DFT results

formula; space group; theory; energy of formation [eV per atom]; lab value
CeN; Fm-3m; GGA-PBEsol; -1.55; formation enthalpy = -1.692 eV/atom (298 K)
NH3S2Cl2; P1; r2SCAN+D4; -0.35; -
KMn2Zn2As3; Pmma; r²SCAN; -0.48; -
EuNb4S5; P-6m2; r²SCAN; -1.20; -
Ca2SbF4; P-3m1; r²SCAN; -3.60; -
ScNbO4; P4/nbm; r2SCAN+U; -3.42; -
MnMoO4; F-43m; r2SCAN+U; -1.98; MnMoO4 (C2/m): formation enthalpy = -2.101 eV/atom (298 K)
Li3P7; P212121; r2SCANh; -0.44; -
Cs2CeInI6; Fm-3m; r2SCAN+U; -1.50; -
Be3BC; R-3m; r2SCAN+rVV10; -0.10; -
Hf4Cr3Al5; P-6m2; r²SCAN; -0.29; -
AgFePdF6; R3; r2SCAN+U; -1.90; -